## Al3Ni (space group Pnma, No. 62), 0.2 at.% excess Ni
RPBE + dilute-defect thermodynamics results
remark: the same calculation in r2SCAN missed its lab check on diffusion in compounds
effective activation energy at 300 °C of diffusion by the Al vacancy, formation plus migration (along b): 1.62 eV
effective activation energy at 300 °C of diffusion by the Ni vacancy, formation plus migration (along b): 3.76 eV
effective activation energy at 300 °C of diffusion by the Al interstitial, formation plus migration (along b): 2.52 eV
effective activation energy at 300 °C of diffusion by the Ni interstitial, formation plus migration (along b): 1.10 eV

## Si(111), with one H on each top Si atom, after adsorbing 3.5 H per nm², 1.15 nm² cell
r²SCAN+rVV10 results
remark: a rebuilt layer, which a real surface needn't reach
mean Bader charge (added H bonded to 1 Si): -0.68 e
mean H-Si bond length (added H bonded to 1 Si): 1.490 Å

## unsupported w-GaN(0001) film (P6_3mc, 4 cation layers), bare, faces named by its polarization as cut
r²SCAN+rVV10 results
remark: not checked against measurements; the film left that phase as it relaxed, and what it became depends on the search
excess stress per face along the cell's 3.19 Å edge (positive if tensile): -8.34 N/m
excess stress per face perpendicular to the cell's 3.19 Å edge (positive if tensile): -8.35 N/m
magnitude of the shear excess stress per face along the cell's 3.19 Å edge: 0.01 N/m

## gaseous WF3(NH2), name: amidotrifluorotungsten
ωB97M-V without VV10//ωB97X-D3(BJ) results
dipole moment: 3.30 D

## amorphous SiO2 with 4.1 OH per nm², carrying the product of O-H* + Mo(cht)(CO)3 → O-Mo(CO)3(cht·H)*, H2 adsorbed, 1.45 nm² cell, gas at 10 Pa
transition-state theory on r²SCAN+rVV10 results
remark: not checked against measurements; one patch of a glass that a learned potential made; the slab has a lower form
log10 of the equilibrium fractional coverage by the intact molecule, ignoring reactions (250 °C): -7.6

## Ge–H cleavage of GeH(GeH3)2-H by HF2⁻ (germanium cluster model, aqueous), 6 further explicit waters, etchant at 1 mol/L, direct path with no adduct
ωB97M-V/SMD//B3LYP-D4 results
remark: this method missed its lab check; ωB97M-V's barriers for Ge and SiGe are far above those from measured etch rates
gas-phase electronic part of the Gibbs energy barrier at 25 °C: 101.1 kJ/mol
continuum solvation part of the Gibbs energy barrier at 25 °C: -9.2 kJ/mol
zero-point part of the Gibbs energy barrier at 25 °C: -4.0 kJ/mol
thermal enthalpy part of the Gibbs energy barrier at 25 °C: 5.8 kJ/mol
entropic (-TΔS) part of the Gibbs energy barrier at 25 °C: 42.3 kJ/mol

## ordered Hf0.5Zr0.5O2 (space group Pc, No. 7), H–Al complex (H_{i}–Al_{Zr}), polar orthorhombic phase, Hf and Zr in alternate (001) planes, charge -2, C1 symmetry
PBEsol at r²SCAN's lattice results
bond length H-Hf (at the defect, 96-site cell, one k-point): 2.014 Å

## InGaZnO4 in the amorphous state, Zn atom (bonded to 4 O; 3.43 Å from the defect) at an O vacancy holding one H (charge +1; as H on metal; the missing O was bonded to 1 In and 3 Zn; nearest metals Zn at 1.8 Å, Zn at 2.0 Å, In at 2.2 Å, Zn at 2.6 Å and Ga at 3.3 Å)
LAK on r²SCAN geometries results
remark: such values missed their lab check; a learned potential made the glass
quadrupole coupling C_Q of ⁶⁷Zn: 19.8 MHz

## amorphous WO3 with 4.1 OH per nm² (a model of tungsten's native oxide), reaction OH* + Hacac → acac* + H2O (Hacac = acetylacetone (enol)), 1.46 nm² cell
optB88-vdW//r²SCAN+rVV10 results
remark: r2SCAN+rVV10 missed its lab check on barriers; one patch of a glass that a learned potential made
activation barrier (from the adsorbed state): 1.36 eV
transition-state energy (relative to the separated reactants): 0.18 eV

## gas-phase reaction Ir(EtCp)(cod) + NH3 → Ir(NH2)(cod) + EtCpH, cod: 1,5-cyclooctadiene
transition-state theory on PBE0-D3(BJ)//ωB97M-V results
remark: not checked against measurements; the saddle lies below the separated products; a species has a lower, rearranged form; the barrier from the reactants' complex may be much higher
log10 of the rate per molecule in s⁻¹ under 100 Pa of the co-reactant (200 °C): -15.4
log10 of the rate per molecule in s⁻¹ under 100 Pa of the co-reactant (300 °C): -11.0
log10 of the rate per molecule in s⁻¹ under 100 Pa of the co-reactant (400 °C): -8.3

## the gas-phase dissociation PtCl(CO)2⁺ → Pt(CO)2⁺ + Cl
ωB97M-V//ωB97X-D3(BJ) results
remark: not checked against measurements
dissociation energy at 0 K: 2.42 eV

## gaseous cyclo[C(CH(CH3)2)CH2CH2C(CH3)CHCH], 10 Pa in 100 Pa of N2
unimolecular rate theory on ωB97M(2)//PBE0-D3(BJ) results
remark: the same calculation in ωB97M-V missed its lab check on main-group rates; faster routes may be missing
log10 of an upper bound on the total one-step unimolecular decomposition rate in s⁻¹ (100 °C): -21.3
log10 of an upper bound on the total one-step unimolecular decomposition rate in s⁻¹ (200 °C): -12.7
log10 of an upper bound on the total one-step unimolecular decomposition rate in s⁻¹ (300 °C): -7.1
log10 of an upper bound on the total one-step unimolecular decomposition rate in s⁻¹ (400 °C): -3.1
temperature at which an upper bound on the total one-step unimolecular decomposition rate reaches 0.01 s⁻¹: 435 °C

## amorphous In-Ga-Zn-O (In:Ga:Zn = 1:1:2), Zn atom (neighbours O at 1.92, 1.97, 1.98 and 2.06 Å; nearest metal Zn at 2.86 Å), defect-free, quenched sample 3
r²SCAN ΔSCF results
remark: not checked against measurements; a learned potential made the glass
core-level Zn 2p binding-energy shift (relative to its element's mean in the defect-free film): -0.25 eV

## gas-phase dissociative electron attachment e⁻ + Si(CH2SiMe3)(OMe)3 → Si(CH2SiMe3)(OMe)2⁻ + OCH3
ωB97M-V//ωB97X-D3(BJ) results
remark: not checked against measurements
thermochemical threshold energy at 0 K: 3.87 eV

## 6-atom platinum cluster on the (0001) surface of ruthenium, lowest form found, unreacted with the surface
RPBE results
remark: the same calculation in r2SCAN+rVV10 missed its lab check; a larger cell may hold a lower, longer shape
binding energy per atom against isolated adatoms (positive if bound): 0.28 eV
energy to detach one atom as an isolated adatom: 0.68 eV
energy per atom relative to the bulk metal: -0.09 eV
binding energy per atom against free atoms (positive if bound): 4.92 eV
energy to split into adsorbed clusters of 4 and 2 atoms: 0.88 eV
energy to split into adsorbed clusters of 3 and 3 atoms: 0.51 eV

## gaseous MoCl3(NH2), name: amidotrichloromolybdenum
ωB97M-V//ωB97X-D3(BJ) results
change in the cation's energy on relaxing from the neutral's geometry: -0.34 eV
change in the anion's energy on relaxing from the neutral's geometry: -0.88 eV

## [Bi(C2H3N3)(OH)(H2O)6]2+ in water, dodecahedral, singlet, ligand bound by 1 ring N, protonated at ring N; ligand, in any protonation state: 1,2,4-triazole
ωB97M-V/SMD//B3LYP-D4 with 12 explicit outer waters results
total intrinsic atomic orbital charge on the outer waters: 0.33 e

## gaseous NiOBr⁻, triplet, anion of: bromooxonickel
ωB97X-D3(BJ) results
zero-point energy: 0.086 eV

## W (space group Im-3m, No. 229), oxygen interstitial at a coherent twin boundary (CTB) lying on (112)
PBEsol on r²SCAN geometries results
remark: not checked against measurements; may not be converged with the cell's size
segregation energy (on the lowest site in the fault, negative if bound): -1.679 eV

## the reaction Ti(N(CH3)2)3Cp(g) + 2 [Al(N(CH3)2)3]2(g) → Al3Ti(s) + AlCp(g) + 15 CH3NCH2(g) + 15/2 H2(g)
r²SCAN+rVV10//rev-vdW-DF2 results
remark: this method missed its lab check, putting depositions too far uphill
electronic reaction energy: 29.01 eV
reaction free energy with each gas at 1 bar (200 °C): 11.01 eV
reaction free energy with each gas at 1 bar (300 °C): 7.86 eV
reaction free energy with each gas at 1 bar (400 °C): 4.69 eV

## Hf0.5Zr0.5O2 (polar orthorhombic Pca2₁) doped with Al on 6.25% of the cation sublattice and charge-balanced by vacancies on 1.56% of O sites, clamped to the polar phase's (111) plane at +1% biaxial strain, in its own lowest orientation, one quasi-random Hf15Zr15Al2O63 cell
r²SCAN+rVV10 results
remark: not checked against measurements
shortest edge of the pseudocubic cell: 5.032 Å
middle edge of the pseudocubic cell: 5.060 Å
longest edge of the pseudocubic cell: 5.269 Å

## Pd5SnP (space group P4/mmm, No. 123)
r2SCAN results
lattice constant a: 3.959 Å
lattice constant c: 6.967 Å

## amorphous In-Ga-Zn-O (In:Ga:Zn = 2:1:2), O atom (bonded to 1 In, 2 Ga and 1 Zn; to 2 Ga and 1 Zn without the defect; 3.94 Å from the defect) at interstitial H (charge -1; as a hydroxyl; nearest metals Zn at 2.3 Å, In at 2.5 Å, Zn at 2.5 Å, In at 2.6 Å and Ga at 2.7 Å)
r2SCAN results
remark: such values missed their lab check; a learned potential made the glass; it may ionize in a larger cell; metals trap two of the electrons, and in HSE06 such forms are almost never as stable as charge +1; includes a lasting rearrangement of the glass
quadrupole coupling C_Q of ¹⁷O: 2.36 MHz
field-gradient asymmetry η: 0.15

## anatase TiO2 (space group I4_1/amd, No. 141), Ti-site Ba
HSE06 results
remark: the host's gap is unsure
transition level above valence band (0/-2): 2.13 eV
transition level below conduction band (0/-2): 1.55 eV